Q: What does LDA give for Au3Li4Sb (space group I4/mmm)?
A: The formation energy is -0.56 eV per atom.

Q: What does GGA-PBEsol give for GaIn5N3Sb3 (space group Pmm2)?
A: The formation energy is 0.19 eV per atom.

Q: What does WC give for BiNiO3 (space group Pm-3m)?
A: The formation energy is -0.93 eV per atom.

Q: What does r²SCAN+D3(BJ) give for Mo2SSeTe2 (space group P3m1)?
A: The formation energy is -0.55 eV per atom.

Task: estimate the GGA-PBEsol result for NbFeLaBaO6 (space group I-4).
Answer: formation energy -2.75 eV per atom

Task: estimate the MS2 result for V6Ta4GeSi (space group P-3m1) (remark: doubtful: it includes the strain energy of another functional's geometry).
Answer: formation energy -0.30 eV per atom

Q: What does r²SCAN give for Ru2Co2GeSi (space group P4mm) (remark: doubtful)?
A: The formation energy is 0.04 eV per atom.

Task: estimate the HSE result for SnInCu2 (space group Pmc21) (remark: doubtful: it includes the strain energy of another functional's geometry).
Answer: formation energy 0.01 eV per atom

Task: estimate the GGA-PBEsol result for SbGaF6 (space group R-3).
Answer: formation energy -2.45 eV per atom

Task: estimate the LDA result for Cs3GeSb3 (space group Cm) (remark: doubtful: it includes the strain energy of another functional's geometry).
Answer: formation energy -0.46 eV per atom

Task: estimate the optB88-vdW result for HfTiV2Si4 (space group Pmmm) (remark: doubtful: it includes the strain energy of another functional's geometry).
Answer: formation energy -0.26 eV per atom

Q: What does GGA-PBEsol give for BiLiBaTe3 (space group P21/m)?
A: The formation energy is -0.93 eV per atom.

Q: What does r²SCAN give for CuTaTe2 (space group P21/m)?
A: The formation energy is -0.29 eV per atom.

Q: What does r²SCAN give for In3NP2 (space group P3m1)?
A: The formation energy is -0.12 eV per atom.

Task: estimate the RPA@r²SCAN result for Mo2Co2Si3Ge (space group P4mm).
Answer: formation energy -0.05 eV per atom

Q: What does GGA-PBEsol give for SnGe3O8 (space group C2/m)?
A: The formation energy is -1.76 eV per atom.